Simulation summary

| compound | space group | system | theory | result | measured |
|---|---|---|---|---|---|
| Lu2S3 (lutetium sulfide) | R-3m, #166 | - | MS2 | absorption edge at α = 10 μm⁻¹ 3.240 eV; R(589 nm) 20.30 %; real part of the complex refractive index at 589 nm 2.640; k (589 nm) 0.000; real part of the complex refractive index at 193 nm 2.179; k (193 nm) 1.579 | - |
| Ca2NbIrO6 | Fm-3m | - | DFT (r2SCAN) | V/N 12.4 A^3/atom | - |
| Ca2CuF8 (calcium copper fluoride) | C2/m, #12 | +3% biaxial strain parallel to (010) | hybrid DFT (HSE06) | net spin moment 0.09 Bohr magnetons per atom | - |
| SnGe | Amm2 | -1% uniaxial strain along [100] | DFT (LDA) | electronic density of states near the Fermi level (within about 0.2 eV) 0.374 states/eV per atom; σ (uniaxial, tension positive) -1.103 GPa | - |
| Na3ScF6 (sodium scandium fluoride) | Fm-3m, #225 | - | rSCAN | calculated minimum direct band gap 6.599 eV | - |
| CuAu-type IrNb | - | uniaxial strain ∥ [001]: +2%, transverse dimensions constant | MN12-L | electronic density of states near the Fermi level (within about 0.2 eV) 0.821 states/eV per atom; mean Fermi velocity ⟨vF⟩ 6.352 10⁵ m/s | - |
| PtZrS3Se | Pm, #6 | - | hybrid DFT (HSE06) | calculated minimum direct band gap 1.626 eV; median optical transition energy E_med 4.299 eV | - |
| Ge5Si10C | P3m1, #156 | biaxially strained by +2% in the (0001) plane, cell otherwise fixed | DFT-PBEsol | electronic density of states near the Fermi level (within about 0.4 eV) 0.087 states/eV per atom; ΔE vs. the undeformed cell 10.26 meV atom⁻¹; average in-plane stress (σxx + σyy)/2 (tensile > 0) 4.091 GPa | - |
| hexagonal Y2O3 | P-3m1, #164 | uniaxial strain ∥ [11-20]: -3%, transverse dimensions constant | hybrid DFT (HSE06) | calculated minimum direct band gap 6.213 eV; hole eff. mass (directional harmonic avg.) 0.874 m_0; ΔE vs. the undeformed cell 10.98 meV atom⁻¹; σ (uniaxial, tension positive) -8.629 GPa | unstrained Y2O3 (cubic, Ia-3): band gap 5.6 eV |
| Al2SeSCl2 | Pm, #6 | [010] axis strained uniaxially by +1.2% | r2SCAN+D4 | V/N 24.7 A^3/atom | - |
| Ag4Cl2IBr | C2, #5 | - | DFT (r2SCAN) | V/N 29.6 A^3/atom | - |
| Ag3CrH6 (silver chromium hydride) | C2/m, #12 | - | GAM | net spin moment 0.30 Bohr magnetons per atom | - |